{"formula": "methylated amorphous SiO₂ with 2.8 Si-CH₃/nm² and 1.4 OH/nm² (model of SiOCH)", "case": "H2O adsorbed on a full inhibitor layer of acetic acid (bound by AcOH + OH* → C2H3O2* + H2O; 0.7 per nm²), 1.45 nm² cell", "xc": "transition-state theory on rev-vdW-DF2//r2SCAN+rVV10", "remark": "r2SCAN+rVV10 missed its lab check on layers' densities and losses; one patch of a glass that a learned potential made; the slab may have a lower form", "Arrhenius activation energy of molecular desorption at 250 °C [eV]": 0.36, "common logarithm of k_des in s⁻¹ for the molecularly adsorbed species leaving intact at 150 °C": 10.8, "common logarithm of k_des in s⁻¹ for the molecularly adsorbed species leaving intact at 250 °C": 11.7, "common logarithm of k_des in s⁻¹ for the molecularly adsorbed species leaving intact at 350 °C": 12.2, "common logarithm of k_des in s⁻¹ for the molecularly adsorbed species leaving intact at 450 °C": 12.6}
{"formula": "bare ruthenium(0001)", "case": "HfCl4 adsorbed on a full inhibitor layer of diethyl sulfide (bound by Et2S → C2H5S* + C2H5*; 2.5 per nm²), less one molecule per cell,, 1.57 nm² cell", "xc": "transition-state theory on rev-vdW-DF2//r2SCAN+rVV10", "remark": "not checked against measurements; with estimated vibrations", "Arrhenius activation energy of molecular desorption at 250 °C [eV]": 2.38, "common logarithm of k_des in s⁻¹ for the molecularly adsorbed species leaving intact at 150 °C": -10.8, "common logarithm of k_des in s⁻¹ for the molecularly adsorbed species leaving intact at 250 °C": -5.3, "common logarithm of k_des in s⁻¹ for the molecularly adsorbed species leaving intact at 350 °C": -1.7}
{"formula": "amorphous Si3N4 with 4.3 NH2 and 4.3 NH per nm²", "case": "WF6 adsorbed on a full inhibitor layer of acetic acid (bound by AcOH + NH2* → C2H3O2* + NH3; 4.3 per nm²), less one molecule per cell,, 1.16 nm² cell", "xc": "transition-state theory on optB88-vdW//r2SCAN+rVV10", "remark": "not checked against measurements; one patch of a glass that a learned potential made; the slab has a lower form; with estimated vibrations", "Arrhenius activation energy of molecular desorption at 400 °C [eV]": 0.68, "common logarithm of k_des in s⁻¹ for the molecularly adsorbed species leaving intact at 250 °C": 10.6, "common logarithm of k_des in s⁻¹ for the molecularly adsorbed species leaving intact at 400 °C": 12.1, "common logarithm of k_des in s⁻¹ for the molecularly adsorbed species leaving intact at 550 °C": 13.0}
{"formula": "bare tungsten(110)", "case": "tetrakis(ethylmethylamido)hafnium adsorbed on a full inhibitor layer of trimethoxy(propyl)silane (bound by Si(nPr)(OMe)3 → SiC5H13O2* + CH2O* + ½ H2; 2.0 per nm²), less one molecule per cell,, 1.48 nm² cell", "xc": "transition-state theory on r2SCAN+rVV10", "remark": "not checked against measurements; the reference layer relaxed to a lower form; with estimated vibrations", "Arrhenius activation energy of molecular desorption at 250 °C [eV]": 1.26, "log10 A (s⁻¹), molecular desorption, 250 °C": 20.4, "common logarithm of k_des in s⁻¹ for the molecularly adsorbed species leaving intact at 150 °C": 5.5, "common logarithm of k_des in s⁻¹ for the molecularly adsorbed species leaving intact at 250 °C": 8.4, "common logarithm of k_des in s⁻¹ for the molecularly adsorbed species leaving intact at 350 °C": 10.3}